Computed values

- a 4-layer stack of WS2 in AbA CaC AbA BaB stacking, sites lettered from the bottom, anions in capitals: HSE06 on r2SCAN+rVV10 geometries (remark: not checked against measurements) theoretical energy gap 1.72 eV
- layered hexagonal (held flat) AlN with Sc on 16.7% of the cation sites, with the dopants confined to every second basal plane, stress-free, Al40Sc8N48 cell: PBEsol (remark: the same calculation in HSE06 missed its lab check) theoretical energy gap (counting any defect levels) 2.49 eV
- wz-GaN with a cation-site Gd concentration of 16.7%, (0001) film, εxx = εyy = +3%, single SQS cell (Ga40Gd8N48), lowest unconstrained switching pathway found, 48 f.u. switched: HSE06 on r2SCAN+rVV10 geometries (remark: 4f levels left out) theoretical energy gap (at the transition state) 2.49 eV
- RP-phase Ba3Hf2O7, I4/mmm film in (001) orientation, strained +2% along both in-plane directions: HSE06 on r2SCAN+rVV10 geometries (remark: not checked against measurements; functionals give different space groups) theoretical energy gap 5.00 eV
- monoclinic (P21/c) HfO2 with Lu on 6.25% of the cation sites and compensating vacancies on 1.56% of the O sites, clamped to the polar phase's (001) plane at 0% biaxial strain, in its own lowest orientation, one quasi-random Hf30Lu2O63 cell: r2SCAN+rVV10 (remark: not checked against measurements) theoretical energy gap (counting any defect levels) 4.05 eV
- tetragonal (P42/nmc) Hf0.5Zr0.5O2:Al with Al at a cation-site fraction of 6.25% and compensating V_O at an O-site fraction of 1.56%, epitaxial constraint: polar phase (111), biaxial strain -1%, orientation of lowest energy for this phase, 1 SQS, Hf15Zr15Al2O63: HSE06 on r2SCAN+rVV10 geometries (remark: not checked against measurements; the tetragonal cell is distorted, and is tetragonal only on average) theoretical energy gap (counting any defect levels) 5.69 eV
- P42/nmc-phase Hf0.75Zr0.25O2 with 4.69% O-site vacancies left uncompensated, zero pressure, one Hf24Zr8O61 SQS: PBEsol (remark: not checked against measurements) theoretical energy gap (counting any defect levels) 0.83 eV
- Ti-substituted Pca2₁ ZrO2, 6.25% of cation sites, Zr30Ti2O64 SQS (one configuration), (001) film strained biaxially by +2%, collective polarization reversal with role reversal of polar and spacer layers: HSE06 on r2SCAN+rVV10 geometries theoretical energy gap (at the transition state) 4.79 eV
- Y-substituted polar orthorhombic ZrO2 with Y on 6.25% of cation sites, having compensating vacancies on 1.56% and uncompensated vacancies on 1.56% of its O sites, zero pressure, one Zr30Y2O62 SQS: HSE06 on r2SCAN+rVV10 geometries (remark: not checked against measurements) theoretical energy gap (counting any defect levels) 2.10 eV
- yttrium-doped Al0.75Sc0.25N, rocksalt phase, doping level 4.17% of cation sites, zero pressure, one Al34Sc12Y2N48 SQS: r2SCAN (remark: the same calculation in HSE06 missed its lab check) theoretical energy gap (counting any defect levels) 1.81 eV
- zincblende Al0.67Sc0.33N with 4.17% La cation substitution, zero pressure, one Al30Sc16La2N48 SQS: PBEsol (remark: the same calculation in HSE06 missed its lab check) theoretical energy gap (counting any defect levels) 2.33 eV
- tetragonal (P42/nmc) ZrO2 with Sr on 3.12% of the cation sites and compensating vacancies on 1.56% of the O sites, stress-free, one quasi-random Zr31SrO63 cell: HSE06 on r2SCAN+rVV10 geometries (remark: not checked against measurements) theoretical energy gap (counting any defect levels) 5.50 eV
- layered hexagonal (held flat) GaN with Y on 16.7% of the cation sites, clamped to the wurtzite phase's (0001) plane at -2% biaxial strain, one quasi-random Ga40Y8N48 cell: r2SCAN+rVV10 (remark: the same calculation in HSE06 missed its lab check) theoretical energy gap (counting any defect levels) 1.96 eV
- NbOI2-type monolayer NbOI2, ε_biaxial = +2%, optimised from a polar initial guess: HSE06 on r2SCAN+rVV10 geometries (remark: not checked against measurements) theoretical energy gap 1.92 eV
- tetragonal ZrO2 in P42/nmc with Ga at 3.12% and Sc at 3.12% of the cation sites and O vacancies at 1.56% of the O sites for charge neutrality, zero pressure, one Zr30GaScO63 SQS: LDA (remark: not checked against measurements) theoretical energy gap (counting any defect levels) 3.96 eV
- Ca-doped polar orthorhombic Hf0.5Zr0.5O2 (Pca2₁) with Ca on 3.12% of cation sites and charge-compensating vacancies on 1.56% of O sites, epitaxial constraint: polar phase (001), biaxial strain -2%, orientation of lowest energy for this phase, 1 SQS, Zr16Hf15CaO63: r2SCAN (remark: not checked against measurements) theoretical energy gap (counting any defect levels) 4.08 eV
- layered hexagonal (held flat) Al0.75Sc0.25N with Ga on 16.7% of the cation sites, clamped to the wurtzite phase's (0001) plane at 0% biaxial strain, one quasi-random Al28Sc12Ga8N48 cell: HSE06 on r2SCAN+rVV10 geometries (remark: this method missed its lab check) theoretical energy gap (counting any defect levels) 3.02 eV
- Si-substituted Pca2₁ HfO2, 6.25% of cation sites, (111) thin film under +2% biaxial strain, one quasirandom Hf30Si2O64 supercell: PBEsol (remark: not checked against measurements; the polar phase is strongly distorted) theoretical energy gap (counting any defect levels) 4.26 eV
- polar orthorhombic (Pca21) ZrO2 with Sm on 12.5% of the cation sites and compensating vacancies on 3.12% of the O sites, stress-free, one quasi-random Zr28Sm4O62 cell: r2SCAN+rVV10 (remark: not checked against measurements; a more distorted form of the stress-free polar phase is lower; 4f levels left out) theoretical energy gap (counting any defect levels) 3.95 eV
- Ca+Hf co-substituted rocksalt AlN (cation-site fractions: 4.17% Ca, 4.17% Hf), zero pressure, one Al44Ca2Hf2N48 SQS: HSE06 on r2SCAN+rVV10 geometries (remark: this method missed its lab check) theoretical energy gap (counting any defect levels) 4.14 eV
- α-PbO2-type TiO2 with 1 Ca for Ti and 2 F for O in 8 formula units, lowest arrangement found, stress-free, space group P1: HSE06 on r2SCAN+rVV10 geometries (remark: not checked against measurements; the α-PbO2-type cell's phonons weren't tested) theoretical energy gap 4.40 eV
- antipolar HfO2 (orthorhombic, Pbca, No. 61) with site occupancies of 3.12% Y (cation) and 1.56% F (anion), zero pressure, one Hf31YO63F SQS: r2SCAN (remark: not checked against measurements) theoretical energy gap (counting any defect levels) 4.85 eV
- tetragonal (P42/nmc) HfO2 with Sr on 6.25% of the cation sites and compensating vacancies on 3.12% of the O sites, clamped to the polar phase's (111) plane at +2% biaxial strain, in its own lowest orientation, one quasi-random Hf30Sr2O62 cell: PBEsol (remark: not checked against measurements; the tetragonal cell is distorted, and is tetragonal only on average) theoretical energy gap (counting any defect levels) 4.12 eV
- ZrO2 with the monoclinic P21/c structure and dual cation substitution by In (12.5%) and Ta (12.5%), zero pressure, one Zr24In4Ta4O64 SQS: HSE06 (remark: not checked against measurements) theoretical energy gap (counting any defect levels) 4.95 eV
- wz-GaN with a cation-site Nd concentration of 8.33%, zero stress, single Ga44Nd4N48 SQS, lowest-energy unconstrained switching path found, 48 f.u. reversed: HSE06 on r2SCAN+rVV10 geometries (remark: 4f levels left out) theoretical energy gap (at the transition state) 2.87 eV
- aluminum-doped TiO2 anatase (2 Al in place of titanium and 1 vacant oxygen site in 8 formula units), lowest arrangement found, (001) film at 0% biaxial strain, space group P-1: DD-PBE0 on r2SCAN+rVV10 geometries (remark: not checked against measurements; the anatase cell is partly reconstructed) theoretical energy gap 4.48 eV
- vacancy-compensated Y-doped HfO2 (monoclinic, P21/c) with 6.25% Y on cation sites and 1.56% vacancies on O sites, zero pressure, one Hf30Y2O63 SQS: HSE06 (remark: not checked against measurements) theoretical energy gap (counting any defect levels) 5.17 eV
- rutile TiO2 with 6 Ti replaced by Hf in a supercell of 8 formula units, SQS, no configurational averaging, zero stress, space group: Cm: DD-PBE0 on r2SCAN+rVV10 geometries (remark: not checked against measurements) theoretical energy gap 4.48 eV
- coherent, periodic (111) multilayer of perovskite-phase SrTiO3 and LaAlO3, 1/1 cation-plane stacking, zero stress, I-4 symmetry: HSE06 on r2SCAN+rVV10 geometries (remark: not checked against measurements; its symmetry isn't settled) theoretical energy gap 4.63 eV
- monoclinic (P21/c) ZrO2 with Sr on 9.38% of the cation sites and compensating vacancies on 4.69% of the O sites, stress-free, one quasi-random Zr29Sr3O61 cell: LDA (remark: not checked against measurements) theoretical energy gap (counting any defect levels) 3.50 eV
- Ge-substituted Pbca HfO2 (antipolar orthorhombic), Ge/(all cations) = 18.8%, zero pressure, one Hf26Ge6O64 SQS: HSE06 on r2SCAN+rVV10 geometries (remark: not checked against measurements) theoretical energy gap (counting any defect levels) 4.96 eV
- rutile-structured TiO2, (111) film strained 50% of the way to the lattice of SnO2, space group Cc: PBEsol (remark: not checked against measurements) theoretical energy gap 2.05 eV